polar Pca2₁ phase of HfO2 with 6.25 cat.% Ca and compensating vacancies on 3.12% of O sites, (111) film at 0% biaxial strain, one quasi-random Hf30Ca2O62 cell, single domain, axis 1 the long one and 3 along the polarization as counted from fluorite; PBEsol (remark: not checked against measurements); elastic constant C44: 83 GPa; elastic constant C55: 76 GPa; elastic constant C66: 108 GPa
Pca21-phase HfO2 doped with 6.25% La and 3.12% Ce (cation-site basis) and containing 1.56% compensating O vacancies (O-site basis), stress-free, one quasi-random Hf29La2CeO63 cell, single domain, axis 1 the long one and 3 along the polarization as counted from fluorite; r2SCAN+rVV10 (remark: not checked against measurements); elastic constant C44: 90 GPa; elastic constant C55: 81 GPa; elastic constant C66: 117 GPa
polar orthorhombic (Pca21) HfO2 with La on 3.12% of the cation sites, Gd on 3.12% of the cation sites and compensating vacancies on 1.56% of the O sites, stress-free, one quasi-random Hf30LaGdO63 cell, single domain, axis 1 the long one and 3 along the polarization as counted from fluorite; LDA (remark: not checked against measurements); elastic constant C44: 91 GPa; elastic constant C55: 92 GPa; elastic constant C66: 127 GPa
Y,Mo-codoped polar orthorhombic ZrO2 (Pca2₁) with 12.5% Y and 6.25% Mo on the cation sites, stress-free, one quasi-random Zr26Y4Mo2O64 cell, single domain, axis 1 the long one and 3 along the polarization as counted from fluorite; LDA (remark: not checked against measurements); elastic constant C44: 79 GPa; elastic constant C55: 77 GPa; elastic constant C66: 110 GPa